Simulation summary

According to DFT (PBEsol), the GaAl2Sb3(11-20) surface [P3m1, #156] (thickness t = 8.7 Å) has a surface energy σ of 0.60 J m-2. At the r2SCAN meta-GGA level, the InGa2PAs2(100) surface [Imm2, #44] (thickness t = 6.1 Å) shows a surface energy σ of 0.75 J m-2. According to DFT (PBE), the MgZnO2(010) surface [Pmc21, #26] (thickness t = 17.0 Å) has a surface energy σ of 0.91 J m-2. At the PET-MAD-S 1.6 (machine-learned potential) level, the PdAsSe(110) surface [P213, #198] (thickness t = 12.9 Å) shows a surface energy σ of 0.78 J m-2. At the MACE-MPA-0 (machine-learned potential) level, the beta-NaFeO2-type lithium gallium sulfide(100) surface (thickness t = 16.4 Å) shows a surface energy σ of 0.48 J m-2. According to DFT (PBEsol), the β-zirconium monosilicide(010) surface [Cmcm, #63] (thickness t = 10.0 Å) (remark: doubtful: it includes the strain energy of another functional's geometry) has a surface energy σ of 2.20 J m-2. According to DFT (PBE), the YIrC2(110) surface [Amm2, #38] (thickness t = 8.5 Å) has a surface energy σ of 1.22 J m-2. According to DFT (PBEsol), the CaTlScN2(11-20) surface [R3m, #160] (thickness t = 3.4 Å) has a surface energy σ of 1.16 J m-2. According to DFT (PBE), the (110) surface of B2 RuAl [Pm-3m] (6.4 Å film) has a surface energy σ of 2.22 J m-2. According to PET-MAD-S 1.6 (machine-learned potential), the LuOs2Si2(100) surface [I4/mmm, #139] (thickness t = 6.2 Å) has a surface energy σ of 2.63 J m-2. At the PET-OMAD-S (machine-learned potential) level, the (001) surface of Cd [I4/mmm] (13.0 Å film) shows a surface energy σ of 0.90 J m-2. When Cd (phase not stated) is measured, the mean surface energy is 0.67 J/m² (573 K). According to r2SCAN meta-GGA, the BaSrBiCl(110) surface [P4/mmm, #123] (thickness t = 6.6 Å) has a surface energy σ of 0.24 J m-2. According to DFT (PBEsol), the (11-20) surface of CuZnSe2 [R3m] (3.9 Å film) has a surface energy σ of 0.44 J m-2. At the PET-OMat-S+D3(BJ) (machine-learned potential) level, the (010) surface of Zn2SO [Cm] (10.4 Å film) shows a surface energy σ of 0.72 J m-2. According to PET-OMat-S (machine-learned potential), the (001) surface of RuCoAl [Cmcm] (8.5 Å film) has a surface energy σ of 1.75 J m-2. According to r2SCAN meta-GGA, the PtCu(10-11) surface [R-3m, #166] (thickness t = 4.6 Å) (remark: doubtful: it includes the strain energy of another functional's geometry) has a surface energy σ of 1.84 J m-2.